{"compound": "Sr3Pt4Ge2", "space_group": "C2/m", "method": "PET-MAD-S 1.6 (machine-learned potential)", "remark": "without LO-TO splitting", "highest zone-center phonon frequency [cm-1]": 241}
{"compound": "Mg3Pt7", "space_group": "No. 12", "method": "EAM (force field)", "remark": "without LO-TO splitting", "highest zone-center phonon frequency [cm-1]": 432}
{"compound": "TiRu6Al5", "space_group": "No. 65", "method": "PET-MAD-S 1.6 (machine-learned potential)", "remark": "without LO-TO splitting", "highest zone-center phonon frequency [cm-1]": 361}
{"compound": "MnCuGa", "space_group": "No. 187", "method": "GGA-PBEsol", "remark": "without LO-TO splitting", "highest zone-center phonon frequency [cm-1]": 273}
{"compound": "Ba2Cu3O5", "space_group": "No. 65", "method": "MACE-MPA-0 (machine-learned potential)", "remark": "without LO-TO splitting", "highest zone-center phonon frequency [cm-1]": 515}
{"compound": "AuInBi", "space_group": "No. 156", "method": "r²SCAN", "remark": "without LO-TO splitting", "highest zone-center phonon frequency [cm-1]": 127}
{"compound": "Co2PtPd", "space_group": "No. 129", "method": "EAM (force field)", "remark": "without LO-TO splitting", "highest zone-center phonon frequency [cm-1]": 276}
{"compound": "Ca5Mg4Al", "space_group": "No. 123", "method": "PET-OMat-S (machine-learned potential)", "remark": "without LO-TO splitting", "highest zone-center phonon frequency [cm-1]": 207}
{"compound": "Ti5MnIr6", "space_group": "No. 10", "method": "r²SCAN", "remark": "not the ground state; without LO-TO splitting", "highest zone-center phonon frequency [cm-1]": 374}
{"compound": "Au8Ag3Al2", "space_group": "No. 65", "method": "GGA-PBEsol", "remark": "without LO-TO splitting", "highest zone-center phonon frequency [cm-1]": 323}
{"compound": "MnGaGe", "space_group": "No. 139", "method": "MACE-MPA-0 (machine-learned potential)", "remark": "without LO-TO splitting", "highest zone-center phonon frequency [cm-1]": 213}
{"compound": "Sc3Ir2Zn", "space_group": "No. 123", "method": "PET-OMAD-S (machine-learned potential)", "remark": "without LO-TO splitting", "highest zone-center phonon frequency [cm-1]": 297}
{"compound": "MgNi2Al", "space_group": "No. 123", "method": "MACE-MPA-0 (machine-learned potential)", "remark": "without LO-TO splitting", "highest zone-center phonon frequency [cm-1]": 301}
{"compound": "Cd4HgS4Te", "space_group": "No. 8", "method": "GGA-PBEsol", "remark": "without LO-TO splitting", "highest zone-center phonon frequency [cm-1]": 286}
{"compound": "WRu5Al4", "space_group": "No. 123", "method": "MACE-MPA-0 (machine-learned potential)", "remark": "without LO-TO splitting", "highest zone-center phonon frequency [cm-1]": 327}
{"compound": "CaYS2", "space_group": "P63/mmc", "method": "SevenNet-0 (machine-learned potential)", "remark": "without LO-TO splitting", "highest zone-center phonon frequency [cm-1]": 277}